[r2SCAN+rVV10] amorphous SiO2 with 4.1 OH per nm², F atom (in a molecule with no bond to the surface; bonded to Si; accepting an H bond from O) of intact adsorbed SiMe3F, coverage 0.69 per nm² (remark: one small patch, and a learned potential made the glass; the surface is metastable, as it has a lower form): bond length F-Si = 1.65 Å, hydrogen-bond length from H to its acceptor (accepted from O) = 1.92 Å, height above the adsorbate-free surface's top heavy atom = -0.6 Å
[r2SCAN+rVV10] polar orthorhombic (Pca21) Hf0.75Zr0.25O2 with La on 6.25% of the cation sites and compensating vacancies on 1.56% of the O sites, stress-free, one quasi-random Hf23Zr7La2O63 cell: mean bond length of La = 2.390 Å
[rev-vdW-DF2] reaction ScCp3* → Sc(cyclo[CCHCHCHCH])Cp2* + H* on Al/Sc-terminated Al3Sc(111) precovered with 3.4 C2H5 per nm², 2.03 nm² cell (remark: this method missed its lab check on clean surfaces' barriers; the layer rearranges into a higher form than its reference, and a lower one may exist; the surface itself rearranges): activation barrier from the adsorbed reactant = 0.95 eV
[r2SCAN+rVV10 with HSE06 band edges] ordered GeSe0.75S0.25 (space group P-1, #2), W incorporated on the Ge sublattice, an ordered alloy, on the 2i site with 1 S + 2 Se neighbours at a mean 2.53 Å, in the growth that favours it most, with chemical potentials relative to the elements of -1.54 eV for W and 0 eV for Ge (remark: not checked against measurements): formation energy with Fermi level at valence band top (charge -2) = 5.52 eV, formation energy with Fermi level in mid gap = 3.54 eV
[DD-r2SCAN] monoclinic HfO2 (space group P2_1/c, #14), oxygen divacancy, on the O site with 4 Hf neighbours at a mean 2.20 Å and the O site with 3 Hf neighbours at a mean 2.08 Å, net spin 1 μB at charge +1 and 0 μB at charge 0: transition level above valence band (+1/0) = 4.68 eV, transition level below conduction band (+1/0) = 1.90 eV
[r2SCAN ΔSCF on HSE06 geometries] amorphous InGa3Zn2O8 with an amorphous Al2O3 overlayer, O atom (bonded to 3 Ga at 1.89 to 2.09 Å and 1 In at 2.41 Å; 2.3 Å from the defect's centre; 6.5 Å into the amorphous InGa3Zn2O8 from the interface) at an O vacancy (charge 0; 6.5 Å into the amorphous InGa3Zn2O8 from the interface) in a stack (remark: atoms' shifts narrowly missed their lab check; one small model of the interface): core-level O 1s binding-energy shift (relative to the same atom without the defect) = -0.20 eV
[DD-RSH-CAM] rutile MgF2 (space group P42/mnm), Mn on Mg's site: distance from the Mn atom to its nearest neighbour, F (charge 0) = 2.08 Å, displacement of the Mn atom from the lattice site (charge 0) = 0.00 Å, distance from the Mn atom to its nearest neighbour, F (charge -1) = 2.20 Å, displacement of the Mn atom from the lattice site (charge -1) = 0.00 Å
[binary-encounter-Bethe (BEB) theory on G0W0 levels//ωB97X-D3(BJ)] gaseous InCl(NH2)2, name: diamidochloroindium (remark: this method missed its lab check): peak total electron-impact ionization cross section = 13.3 Å²
[r2SCAN meta-GGA] In-Ga-Zn oxide (amorphous, 5:1:3 metal atomic ratio), O atom (bonded to 1 In and 3 Zn; 2.81 Å from the defect) at an O vacancy holding one H (charge -1; as H on metal; the missing O was bonded to 3 In and 1 Zn; nearest metals In at 2.0 Å, In at 2.0 Å, Zn at 2.3 Å, In at 2.5 Å and In at 3.7 Å) (remark: not checked against measurements; a learned potential made the glass; it may ionize in a larger cell; metals trap two of the electrons, and in HSE06 such forms are almost never as stable as charge +1; without the cell's charged background, about 0.2 eV higher per unit of positive charge; with the core hole its sign may differ): initial-state O 1s binding-energy shift (relative to its element's mean in the defect-free film) = -0.29 eV, initial-state O 1s binding-energy shift (relative to the same atom without the defect) = -0.04 eV
[r2SCAN meta-GGA] amorphous In-Ga-Zn oxide (In:Ga:Zn = 5:1:6), Zn atom (bonded to 4 O; 3.85 Å from the defect) at interstitial H (charge -1; as a hydroxyl; nearest metals Zn at 2.3 Å, Zn at 2.4 Å, Zn at 2.5 Å, In at 2.9 Å and Zn at 2.9 Å) (remark: not checked against measurements; a learned potential made the glass; it may ionize in a larger cell; metals trap two of the electrons, and in HSE06 such forms are almost never as stable as charge +1; includes a lasting rearrangement of the glass; without the cell's charged background, about 0.2 eV higher per unit of positive charge; with the core hole its sign may differ): initial-state Zn 1s binding-energy shift (relative to its element's mean in the defect-free film) = 0.02 eV, initial-state Zn 1s binding-energy shift (relative to the same atom without the defect) = -0.04 eV
[r2SCAN meta-GGA] cubic Sc2O3 (space group Ia-3), N on O's site next to Zr on Sc's site, charge 0, C1 symmetry, atom: the defect's N, with 1 Zr and 3 Sc as neighbours: single-atom (Einstein) wavenumber (stiffest axis, with all other atoms held) = 678 cm-1, single-atom (Einstein) wavenumber (middle axis, with all other atoms held) = 545 cm-1, single-atom (Einstein) wavenumber (softest axis, with all other atoms held) = 490 cm-1
[r2SCAN+rVV10 on rescaled PBEsol geometries] Ru (space group P6_3/mmc, #194), cobalt impurity atom on the (0001) facet, unreconstructed, with the A step (close-packed, with a square microfacet), on the vicinal (01-19) surface with terraces 10.5 Å wide on average, between A and B steps in turn, one Co per 8.1 Å of step, relative to Co in place of a top-layer Ru atom in the terrace's middle (remark: not checked against measurements; a single point with large forces left, so relaxing it would change the energy; the sites may be in unlike magnetic states; this functional magnetizes the slab; a lower electronic state may be missing): site energy (in place of a step-edge Ru atom) = -0.32 eV, site energy (in place of a top-layer Ru atom at the step's foot) = 0.12 eV, site energy (attached to the step as an adatom, with the extra Ru atom at the bulk's energy) = -0.15 eV, site energy (as an adatom on the terrace, with the extra Ru atom at the bulk's energy) = 0.91 eV
[ωB97M-V/SMD//B3LYP-D4 with no outer waters] aqueous conversion of [Mn(C2H5O7P2)(H2O)4]⁻ (octahedral, sextet, ligand bound by 2 phosphoryl O, protonated at alcohol O and phosphoryl O) to [Mn(C2H5O7P2)(H2O)3]⁻ (octahedral, sextet, ligand bound by 3 phosphoryl O, protonated at alcohol O and phosphoryl O), balanced by liquid water; ligand, in any protonation state: 1-hydroxyethane-1,1-diphosphonate (remark: not checked against measurements): standard Gibbs energy change at 25 °C = -1.0 kJ/mol
[LC-ωPBE] SiO2 on Si0.5Ge0.5(001) pseudomorphic to Si, Si dangling bond (backed by two Si and one Ge, a centre of the Pb family) near the interface, 0.9 Å into the Si0.5Ge0.5 from interface 1, total charge 0, reaction: Si• + NH3 → Si-NH2 + H (remark: one path at one site in one model; the bonds that change differ from those named; the released atom ends up bonded, not free; may include a change elsewhere in the stack; not checked against measurements): energy of the transition state relative to the neutral dangling bond alone and NH3 in the gas = 0.94 eV
[HSE06 hybrid DFT] 4H-SiC, complex formed by a C-site vacancy and vanadium incorporated on the Si sublattice, on the hexagonal site of C and the quasi-cubic site of Si, net spin 0 μB at charge -1 and 1 μB at charge -2, in a metastable form at charge -1 (remark: may be a broken-symmetry spin state; a lower electronic state was found; such barriers missed their lab check, and real ones can be far lower): classical capture barrier from the configuration-coordinate curves (electron capture at charge -1) = 0.15 eV, Marcus capture barrier (electron capture at charge -1) = 0.15 eV, Marcus capture barrier (hole capture at charge -2) = 1.91 eV
[HSE06 hybrid DFT] anatase TiO2 (space group I4_1/amd, #141), complex formed by N incorporated on the O sublattice and Mg incorporated on the Ti sublattice, charge 0, spin 1/2, about Cs symmetry, nucleus: N with 1 O at 1.36 Å and 2 Ti at 1.95 to 2.02 Å, part of the defect and with the most spin: isotropic ¹⁴N hyperfine coupling a = 25.9 MHz, axial ¹⁴N hyperfine coupling b (A∥ = a + 2b) = 35.6 MHz, net spin on the atom (in its Voronoi cell) = 0.676 electrons, net s spin on the atom (in its PAW sphere) = 0.017 electrons, net p spin on the atom (in its PAW sphere) = 0.457 electrons